First-principles data

When the (V_Ge–H_i) defect complex in zinc-blende Si0.5Ge0.5 (an ordered alloy, net spin 0 μB at charge -1 and 1 μB at charge -2) is calculated with DFT-HSE06 (remark: the same atoms are lower as another defect; the spin is unsure; such energies were too low in their lab check), the vertical excitation energy from the defect level to the CBM, initial charge state -2 is 0.30 eV and the vertical emission energy for radiative hole capture at charge state -2 is 0.79 eV.
We ran DFT-r2SCAN on Au_Ti in tetragonal strontium titanium trioxide (space group I4/mcm, #140) (net spin 1 μB at charge -2 and 0 μB at charge -3) (remark: one charge is never the lowest (negative U); a lower electronic state was found; depends on the cell's size; may include a distortion of the host itself; such energies were too low in their lab check) and found that its vertical excitation energy from the defect level to the CBM, initial charge state -3 is 1.96 eV and its vertical emission energy for radiative hole capture at charge state -3 is 0.35 eV.
When W on Hf's site next to interstitial H in HfZrO4 (space group Pc) (net spin 2 μB at charge -1 and 1 μB at charge -2, in a metastable form at charge -1) is calculated with DFT-r2SCAN (remark: such energies were too low in their lab check), the vertical excitation energy from the defect level to the CBM, initial charge state -2 is 1.87 eV.
We ran HISS on the (Mg_In–V_O) defect complex in bixbyite diindium trioxide (on the In site with 6 O neighbours at a mean 2.19 Å, net spin 1 μB at charge +2 and 0 μB at charge +1, in a metastable form at charge +1) (remark: the host also self-traps holes; such values missed their lab check) and found that its E_opt (vertical), hole photoionization to the valence band from charge +2 is 2.23 eV.
When Zr_Sc in cubic scandium sesquioxide (on the Sc site with 6 O neighbours at a mean 2.12 Å, net spin 1 μB at charge 0 and 0 μB at charge -1) is calculated with HISS (remark: one charge is never the lowest (negative U); such values missed their lab check), the vertical excitation energy from the defect level to the CBM, initial charge state -1 is 1.82 eV and the vertical emission energy for radiative hole capture at charge state -1 is 4.84 eV.
When Sn on Hf's site next to interstitial Li in monoclinic HfO2 (space group P21/c) (net spin 0 μB at charge +1 and 1 μB at charge 0) is calculated with DD-r2SCAN (remark: one charge is never the lowest (negative U); such values missed their lab check), the vertical excitation energy from the defect level to the CBM, initial charge state 0 is 2.97 eV.
When N_i in zinc-blende carborundum (net spin 1 μB at charge 0 and 0 μB at charge -1) is calculated with DFT-r2SCAN (remark: one charge would lose its carrier to a band; such energies were too low in their lab check), the vertical excitation energy from the defect level to the CBM, initial charge state -1 is 0.63 eV and the vertical emission energy for radiative hole capture at charge state -1 is 1.09 eV.
When Co_Y in cubic yttrium sesquioxide (on the Y site with 6 O neighbours at a mean 2.28 Å, net spin 3 μB at charge -1 and 2 μB at charge -2, in a metastable form at charge -1) is calculated with DD-r2SCAN (remark: a lower electronic state was found; such values missed their lab check), the vertical excitation energy from the defect level to the CBM, initial charge state -2 is 2.49 eV.
We ran DFT-HSE06 on Sr_Ga in beta-gallium sesquioxide (space group C2/m, #12) (on the Ga site with 6 O neighbours at a mean 2.00 Å, net spin 2 μB at charge +1 and 1 μB at charge 0, in a metastable form at charge 0) (remark: the same atoms are lower as another defect; the host also self-traps holes; such energies were too low in their lab check) and found that its E_opt (vertical), hole photoionization to the valence band from charge +1 is 1.93 eV.
When the (Au_Si–C_i) defect complex in Si (elemental silicon) (net spin 0 μB at charge -1 and 1 μB at charge -2) is calculated with DD-r2SCAN (remark: the same atoms are lower as another defect; the spin is unsure; may be a broken-symmetry spin state; such values missed their lab check), the vertical excitation energy from the defect level to the CBM, initial charge state -2 is 0.20 eV, the vertical emission energy for radiative hole capture at charge state -2 is 0.95 eV and the E_opt (vertical), hole photoionization to the valence band from charge -1 is 1.14 eV.
We ran DFT-HSE06 on the (La_Al–V_O) defect complex in α-aluminum(III) oxide (space group R-3c, #167) (net spin 0 μB at charge 0 and 1 μB at charge -1) (remark: such energies were too low in their lab check) and found that its vertical excitation energy from the defect level to the CBM, initial charge state -1 is 2.41 eV and its vertical emission energy for radiative hole capture at charge state -1 is 5.71 eV.
We ran DFT-HSE06 on Fe_La in hexagonal lanthanum sesquioxide (net spin 4 μB at charge -1 and 3 μB at charge -2) (remark: it has rearranged away from the named sites; such energies were too low in their lab check) and found that its vertical excitation energy from the defect level to the CBM, initial charge state -2 is 2.52 eV.